DFT results

regular Si-O bond near the interface of monoclinic HfO2(001) on amorphous SiO2, 0.6 Å into the amorphous SiO2 from interface 1, total charge 0, reaction: Si-O + H2 → Si-H + H-O by HSE (remark: one path at one site in one model; the bonds that change differ from those named; may include a change elsewhere in the stack; not checked against measurements) → energy of the initial state relative to the neutral site alone and H2 in the gas 0.02 eV, energy of the final state relative to the neutral site alone and H2 in the gas 1.05 eV
vacant O site near the boundary between non-crystalline SiO2 and non-crystalline InGaZnO4 (model 2), 1.8 Å into the amorphous SiO2 from interface 1, total charge 0, reaction: Si-Si + H2 → Si-H + H-Si by RPBE (remark: one path at one site in one model; not checked against measurements) → energy of the initial state relative to the neutral site alone and H2 in the gas 0.44 eV, energy of the transition state relative to the neutral site alone and H2 in the gas 2.16 eV, energy of the final state relative to the neutral site alone and H2 in the gas -0.57 eV
vacant O site near the boundary between non-crystalline Al2O3 and non-crystalline InGa3Zn2O8, 2.6 Å into the amorphous InGa3Zn2O8 from interface 1, total charge 0, reaction: the O vacancy + H2 → 2 H on its cations by r²SCAN+rVV10 (remark: one path at one site in one model; not checked against measurements) → energy of the initial state relative to the neutral site alone and H2 in the gas 0.24 eV, energy of the transition state relative to the neutral site alone and H2 in the gas 1.29 eV, energy of the final state relative to the neutral site alone and H2 in the gas 0.14 eV